First-principles data

| compound | space group | case | method | remark | result |
|---|---|---|---|---|---|
| Cr-Rh compound CrRh7 | Fm-3m | manganese on the chromium site, on 1 of 4 sublattice sites | DFT-r2SCAN | doubtful | total spin magnetic moment of the cell 9.813 Bohr magnetons |
| ScZrTaO6 (scandium zirconium tantalum oxide) | P4_2nm | neutral tantalum vacancy, cell size N_atoms = 36 | r2SCAN+rVV10 | - | total spin magnetic moment of the cell 5 Bohr magnetons; maximum site-projected spin moment 1.111 Bohr magnetons |